## second intermediate in the aqueous cleavage of the Ge-H bond of Ge(GeH3)F2-H (a cluster model of germanium) by F⁻, 3 further explicit waters, etchant at 1 mol/L, associative path; at this point: adduct
ωB97M-V/SMD//B3LYP-D4 results
Wiberg bond index of the Ge–H bond to the leaving group: 0.83
intrinsic atomic orbital partial charge on the central germanium atom: 1.19 e
IAO partial charge of the leaving hydrogen atom: -0.20 e
WBI of the newly formed Ge–O bond: 0.28

## transition state in the aqueous cleavage of the Ge-H bond of Ge(GeH3)3-H (a cluster model of germanium) by HF2⁻, 3 further explicit waters, etchant at 1 mol/L, direct path with no adduct; at this point: Ge-F forms, Ge-H breaks and H transfer
ωB97M-V/SMD//B3LYP-D4 results
Wiberg bond index of the Ge–H bond to the leaving group: 0.33
intrinsic atomic orbital partial charge on the central germanium atom: 0.33 e
IAO partial charge of the leaving hydrogen atom: -0.26 e
Ge-F WBO (bond being formed): 0.34

## second transition state in the aqueous oxidation of the Ge-H bond of Ge(SiH3)2(OH)-H (a cluster model of SiGe) by HO2⁻, 3 further explicit waters, etchant at 1 mol/L, multistep oxidation; at this point: H-O forms, Ge-H breaks and O-O breaks
ωB97M-V/SMD//B3LYP-D4 results
remark: probably too high, as this functional overestimates saddles with a long O-O bond
Wiberg bond index of the Ge–H bond to the leaving group: 0.58
intrinsic atomic orbital partial charge on the central germanium atom: 0.59 e
IAO partial charge of the leaving hydrogen atom: -0.02 e

## the third transition state in the aqueous cleavage of the Ge-H bond of Ge(GeH3)F2-H (a cluster model of germanium) by HF2⁻, 3 further explicit waters, etchant at 1 mol/L, associative path; at this point: Ge-H breaks and H transfer
ωB97M-V/SMD//B3LYP-D4 results
Wiberg bond index of the Ge–H bond to the leaving group: 0.37
intrinsic atomic orbital partial charge on the central germanium atom: 1.39 e
IAO partial charge of the leaving hydrogen atom: -0.23 e